Simulation summary

* LaVO3 [Pnma], (100) surface, 5.5 Å film: HSE06 (remark: not the ground state; doubtful: it includes the strain energy of another functional's geometry) surface energy per unit area 1.3 J m-2
* Ta5Mo [P-3m1]: EAM (force field) volume per atom 18 Å3/atom
* Nb2Te [C2/m], S on the Te site (site 2 of 2), sublattice concentration 1/12: r²SCAN DOS within ~0.4 eV of E_F 0.579 states/eV per atom
* WPd5Cu4 [P4/mmm], (1 0 1)-oriented surface, film thickness 11.0 Å: HSE06 work function φ 4.6 eV
* IrAl3 [P6_3/mmc], Ga on the Ir site, 12.5% Ga doping: HSE06 (remark: doubtful) DOS within ~0.4 eV of E_F 0.224 states/eV per atom
* InAl6P4As3 [R3m], neutral P vacancy (site 1 of 4), 42-atom cell: r²SCAN average nearest-neighbor outward relaxation at the defect site -0.142 Å, maximum host-atom displacement Δr_max 0.494 Å
* LaRhPdIn2 [P4/nmm]: PBEsol E_f -0.6 eV per atom
* BiB2O4F [P3_2]: TM (remark: doubtful: it includes the strain energy of another functional's geometry) E_f -2.3 eV per atom